PBEsol run on interstitial O at the asymmetric 61.9° grain boundary (1 -5 5)/(-7 -1 1) (Σ17) in bcc Mo, site ranked 51 of 60 from the most stable by a learned potential, 0.71 solute atoms per nm² (remark: not checked against measurements) finished: energy of segregation from the most favorable bulk Mo site (negative for exothermic segregation) = -0.79 eV